First-principles data

the substitutionally Bi-doped Σ5 (210)[001] symmetric tilt GB in fcc Al (one Bi atom per 0.18 nm² of boundary, pulled along its normal at 0 K with the lateral lattice held, 32-site bicrystal 4.0 Å across at its narrowest with boundaries 15 Å apart, strain counted from the clean bicrystal's length) was studied in DFT (r2SCAN), where its distance between the Al-Al neighbours that the load stretches most (at 0% strain) equals 2.78 Å, its centre-to-nearest-nucleus radius of the biggest void at 0% elongation equals 2.5 Å, its centre-to-nearest-nucleus radius of the biggest void at 15% elongation equals 2.8 Å and its largest lateral slip between neighbouring atoms (at 15% strain) equals 3.6 Å.